First-principles data

Within PBEsol, GeSiO4 [#5] (+1.5% equibiaxial strain in (001), other strain components zero) is found to have a mean distance to the nearest neighbour of 1.688 Å, a shortest distance from Ge to its first shell of neighbours of 1.759 Å and a longest distance from Ge to its first shell of neighbours of 1.773 Å.